Computed values

Nb3CrMn8 (Cm) / r²SCAN / first-neighbor distance r(Mn–Mn) 2.44 angstrom / nearest-neighbour Cr–Mn distance 2.76 angstrom / nearest-neighbour Nb–Mn distance 2.80 angstrom
C8H12Li2N2O13 (P21/m) / r2SCAN+rVV10 / nearest-neighbour O–H distance 0.97 angstrom / nearest-neighbour C–O distance 1.23 angstrom / nearest-neighbour C–N distance 1.32 angstrom / nearest-neighbour Li–O distance 1.95 angstrom
Rb3AuTe2 (R-3c) / r2SCAN+rVV10 / nearest-neighbour Au–Te distance 2.60 angstrom / nearest-neighbour Rb–Te distance 3.61 angstrom
CoSn4 (P3121) / r²SCAN / nearest-neighbour Co–Sn distance 2.65 angstrom
InSiP3 (Pnma) / r²SCAN / first-neighbor distance r(P–P) 2.17 angstrom / nearest-neighbour Si–P distance 2.24 angstrom / nearest-neighbour In–P distance 2.63 angstrom
orthorhombic Er5Si4 / r²SCAN / first-neighbor distance r(Si–Si) 2.47 angstrom / nearest-neighbour Er–Si distance 2.82 angstrom
Sr3Au3Si (C2/m) / r²SCAN / nearest-neighbour Au–Si distance 2.47 angstrom / first-neighbor distance r(Au–Au) 2.81 angstrom / nearest-neighbour Sr–Au distance 3.16 angstrom
CsGdMgS3 (Cmcm) / r2SCAN+rVV10 / nearest-neighbour Mg–S distance 2.40 angstrom / nearest-neighbour Gd–S distance 2.78 angstrom / nearest-neighbour Cs–S distance 3.54 angstrom
K2HfWO6 (Fm-3m) / r²SCAN / nearest-neighbour W–O distance 1.93 angstrom / nearest-neighbour Hf–O distance 2.09 angstrom / nearest-neighbour K–O distance 2.84 angstrom
Mg3Zn8Ga (R3m) / r²SCAN / first-neighbor distance r(Zn–Zn) 2.56 angstrom / nearest-neighbour Mg–Zn distance 2.99 angstrom / nearest-neighbour Zn–Ga distance 2.99 angstrom
Zr2Nb2Ru (I4/mmm) / r²SCAN / first-neighbor distance r(Nb–Nb) 2.77 angstrom / nearest-neighbour Zr–Ru distance 2.84 angstrom
LaNiAgAl5 (Imm2) / r²SCAN / nearest-neighbour Ni–Al distance 2.29 angstrom / nearest-neighbour Ag–Al distance 2.49 angstrom / nearest-neighbour La–Ni distance 3.20 angstrom
Rh2AuZn3 (Cmmm) / r²SCAN / nearest-neighbour Rh–Zn distance 2.58 angstrom / nearest-neighbour Au–Zn distance 2.63 angstrom
Mg5Au2In2 (Cmce) / r²SCAN / nearest-neighbour Mg–Au distance 2.69 angstrom / nearest-neighbour Mg–In distance 2.97 angstrom
MgMn4O8 (P-1) / r2SCAN+U / nearest-neighbour Mn–O distance 1.88 angstrom / nearest-neighbour Mg–O distance 2.07 angstrom
In5I5Cl (C2/m) / r2SCAN+rVV10 / nearest-neighbour In–Cl distance 3.14 angstrom / nearest-neighbour In–I distance 3.20 angstrom